DFT results

Formula  Symmetry  Method  Remark  Result
Ta2Ni4Al3Ga3  I4/mmm  PBEsol  -  formation energy -0.44 eV/atom
Hf3PbO8  Immm  HSE06  doubtful: the cell and its end members may not have kept one structure  alloy formation enthalpy from the P42/mnm parent compounds PbO2 and HfO2 20.52 meV/atom
BeMg3S2Se2  R3m  PET-OMAD-S (machine-learned potential)  -  K0 56 GPa
TlSb2O4Br  P4/mmm  MACE-MPA-0 (machine-learned potential)  -  K0 57 GPa